Simulation summary

Crystal, Symmetry, Case, Method, Remark, Ionization potential [eV]
orthorhombic CoAgCl3, Cmc2_1, "isolated sheet, 1L nanosheet", r²SCAN+rVV10, not the ground state, 6.65
orthorhombic In2TeS, Pmn2_1, "(110) surface plane, 15.6 Å thick", rMS-RPBEl, -, 4.84